Formula & System & Functional & Remark & Onset of the O K-edge absorption (where the cross-section reaches 0.25 Mb) [eV] & Centroid of the O K-edge absorption (over 528 to 548 eV) [eV] & Peak energy of the O K-edge absorption (1st of 3 peaks) [eV] & Peak energy of the O K-edge absorption (2nd of 3 peaks) [eV] & Peak energy of the O K-edge absorption (3rd of 3 peaks) [eV] \\
\hline
amorphous In-Ga-Zn oxide (In:Ga:Zn = 1:3:2) & O atom (neighbours Ga at 1.92 Å (which has 4 O), Ga at 1.99 Å (4 O), Ga at 2.07 Å (5 O), Zn at 2.16 Å (4 O)), defect-free, quenched sample 5, 1 eV broadening, energy scale calibrated to ZnO's measured peak & r2SCAN with a full core hole & such values missed their lab check; a learned potential made the glass & 532.91 & 538.41 & 534.5 & 537.4 & 545.1 \\
amorphous In-Zn oxide (In:Zn = 5:1) & O atom (neighbours Zn at 1.98 Å (which has 4 O), In at 2.08 Å (5 O), In at 2.15 Å (6 O)), defect-free, quenched sample 3, 1 eV broadening, energy scale calibrated to ZnO's measured peak & r2SCAN with half a core hole & such values missed their lab check; a learned potential made the glass & 531.05 & 538.38 & 533.4 & 536.7 & 545.2 \\